## bare Cu(111) substrate, ordered monolayer of the alkyne C12H5F17 (R-C≡CH → RCC* + ½ H2, R = 1H,1H,2H,2H-perfluorodecyl), Γ = 2.6 molecules nm⁻², 1/cell
rev-vdW-DF2 results
remark: this kind of calculation missed its lab check; such tilts were far too large
θ_tilt of the chains (vs surface normal): 49 deg

## bare W(110) substrate, ordered monolayer of the phosphonic acid C11H25O4P (R-PO(OH)2 → RPO3H* + ½ H2, R = 11-hydroxyundecyl), Γ = 4.72 molecules nm⁻², 1/cell
rev-vdW-DF2 results
remark: this kind of calculation missed its lab check; such tilts were far too large
θ_tilt of the chains (vs surface normal): 33 deg